{"formula": "RbScTe2", "sg": "R-3m", "xc": "LDA", "hole effective mass mh* harmonically averaged over directions [m₀]": 0.251}
{"formula": "MgCdZn2S4", "sg": "I-4", "xc": "mBEEF", "hole effective mass mh* harmonically averaged over directions [m₀]": 0.518}
{"formula": "RbKCdTe2", "sg": "I-4m2", "xc": "WC", "hole effective mass mh* harmonically averaged over directions [m₀]": 0.460}
{"formula": "MgZn3TeSe3", "sg": "Pm", "xc": "PBEsol", "remark": "doubtful", "hole effective mass mh* harmonically averaged over directions [m₀]": 0.471}
{"formula": "Zr4PdPt3Ge4", "sg": "P-43m", "xc": "r2SCAN", "hole effective mass mh* harmonically averaged over directions [m₀]": 0.393}
{"formula": "Mg2CdSnS4", "sg": "R3m", "xc": "PBEsol", "hole effective mass mh* harmonically averaged over directions [m₀]": 0.676, "Voigt–Reuss–Hill shear modulus [GPa]": 37.05, "E_VRH [GPa]": 95.34, "stiffness matrix element C11 [GPa]": 119.9, "stiffness matrix element C12 [GPa]": 47.25}
{"formula": "Cd4MgS5", "sg": "R3m", "xc": "PBEsol", "hole effective mass mh* harmonically averaged over directions [m₀]": 0.369, "Voigt–Reuss–Hill shear modulus [GPa]": 17.67, "E_VRH [GPa]": 48.30, "stiffness matrix element C11 [GPa]": 90.29, "stiffness matrix element C12 [GPa]": 48.72}
{"formula": "NaAgCdSiTe4", "sg": "I-4", "xc": "TASK", "remark": "doubtful", "hole effective mass mh* harmonically averaged over directions [m₀]": 0.591}
{"formula": "Mg2SnSiP4", "sg": "I-4", "xc": "PBEsol", "hole effective mass mh* harmonically averaged over directions [m₀]": 0.426, "Voigt–Reuss–Hill shear modulus [GPa]": 29.03, "E_VRH [GPa]": 76.22, "stiffness matrix element C11 [GPa]": 100.3, "stiffness matrix element C12 [GPa]": 51.65}
{"formula": "Cd4SSeTe2", "sg": "I-42m", "xc": "PBEsol", "hole effective mass mh* harmonically averaged over directions [m₀]": 0.139, "Voigt–Reuss–Hill shear modulus [GPa]": 14.80, "E_VRH [GPa]": 40.26, "stiffness matrix element C11 [GPa]": 60.41, "stiffness matrix element C12 [GPa]": 42.36, "stiffness matrix element C13 [GPa]": 41.80}
{"formula": "AgInGeTe4", "sg": "I-4", "xc": "r2SCAN", "hole effective mass mh* harmonically averaged over directions [m₀]": 0.268, "Voigt–Reuss–Hill shear modulus [GPa]": 12.37, "E_VRH [GPa]": 31.88, "stiffness matrix element C11 [GPa]": 37.95, "stiffness matrix element C12 [GPa]": 13.00, "stiffness matrix element C13 [GPa]": 22.71}
{"formula": "NaIn2GaF6", "sg": "Fm-3m", "xc": "r2SCAN", "hole effective mass mh* harmonically averaged over directions [m₀]": 1.877}